Calculated properties

Formula; System; Theory; Remark; Result
clean (110)-oriented NiAl surface; "O atom (in CO; bonded to C) of reacted Ni(CO)4 (split into C3NiO3 (on Al and Ni) and CO (on Ni)), coverage 1.08 per nm²"; PBEsol ΔSCF on r²SCAN+rVV10 geometries; "its lab check passed, but had no case like this; other products may be lower"; O 1s binding energy (referenced to the Fermi level, calibrated to one measured line) 532.43 eV
amorphous InGaZnO4 with 6.9 OH per nm²; "surface O atom (bonded to H and Ga, and to Mo of the adsorbate; 0.4 Å below the adsorbate-free surface's top heavy atom) beside the adsorbed product of the step O-H* + MoO2Cl2 → O-MoO2Cl* + HCl, coverage 0.86 per nm²"; r²SCAN ΔSCF on r²SCAN+rVV10 geometries; "its lab check passed, but had no case like this; one small patch, and a learned potential made the glass; the surface is metastable, as it has a lower form; the product may have lower forms"; "O 1s core-electron binding energy (CEBE) from the adsorbate-free substrate's vacuum level on a scale anchored to one measured line 537.14 eV; ΔBE(O 1s) vs. the substrate peak 2.60 eV; initial-state component of the O 1s binding energy shift with respect to the substrate line 1.23 eV; core-hole screening contribution to the O 1s BE shift relative to the substrate signal 1.37 eV"